- SnGe3SSe3 [Pmm2, orthorhombic]: PET-OMat-S (machine-learned potential) lowest optical phonon at the zone centre (negative if imaginary) -131.5 cm⁻¹
- vacancy-ordered double perovskite Cs2SnCl6 [Fm-3m, cubic]: GGA-PBE lowest optical phonon at the zone centre (negative if imaginary) 40.96 cm⁻¹
- Os3NiSb3As5 [Pm, monoclinic]: PET-OMat-S (machine-learned potential) lowest optical phonon at the zone centre (negative if imaginary) 54.42 cm⁻¹
- TlO4I [F-43m, cubic]: SevenNet-l3i5 (machine-learned potential) lowest optical phonon at the zone centre (negative if imaginary) -122.8 cm⁻¹
- strontium silver silicide SrAg2Si2 [I4/mmm, tetragonal], -1% equibiaxial strain in (001): PET-OMAD-S (machine-learned potential) lowest optical phonon at the zone centre (negative if imaginary) 95.21 cm⁻¹
- BiSbTe3 [R3m], -0.75% biaxial strain in the (0001) plane: CHGNet 0.3.0+D3(BJ) (machine-learned potential) lowest optical phonon at the zone centre (negative if imaginary) 21.54 cm⁻¹
- 1T-SnSe2 [P-3m1], -1.2% biaxial strain in the (0001) plane: PET-OMAD-S+D3(BJ) (machine-learned potential) lowest optical phonon at the zone centre (negative if imaginary) 141.0 cm⁻¹
- zinc selenide ZnSe, -1% equibiaxial strain in (001): GGA-PBEsol lowest optical phonon at the zone centre (negative if imaginary) 211.6 cm⁻¹
- Cu3PAs [P-6m2, hexagonal]: GGA-PBEsol lowest optical phonon at the zone centre (negative if imaginary) -117.9 cm⁻¹
- SiGe2C [P-4m2, tetragonal], +0.5% axial strain in the [100] direction: GGA-PBE lowest optical phonon at the zone centre (negative if imaginary) 125.7 cm⁻¹
- alpha-Ga: GGA-PBEsol (remark: doubtful: the k-mesh, or the interpolation on it, may be too coarse) lowest optical phonon at the zone centre (negative if imaginary) 68.25 cm⁻¹
- hafnium titanium sulfide HfTiS4 [I4_1/amd, tetragonal]: GGA-PBEsol lowest optical phonon at the zone centre (negative if imaginary) -31.30 cm⁻¹
- WMoO6 [P4/mmm]: PET-MAD-S 1.6 (machine-learned potential) lowest optical phonon at the zone centre (negative if imaginary) -339.7 cm⁻¹
- Fe-Pd-Ag compound Fe2Pd3Ag3 [P4mm, tetragonal]: SevenNet-l3i5 (machine-learned potential) lowest optical phonon at the zone centre (negative if imaginary) 58.96 cm⁻¹
- Ga2NP [P3m1, trigonal]: DFT-LDA lowest optical phonon at the zone centre (negative if imaginary) 89.71 cm⁻¹
- CrMoN2 [R-3m]: MACE-MPA-0 (machine-learned potential) (remark: not the ground state; doubtful: it relaxed to a cell whose proportions differ from the given one's by over 8%) lowest optical phonon at the zone centre (negative if imaginary) -77.77 cm⁻¹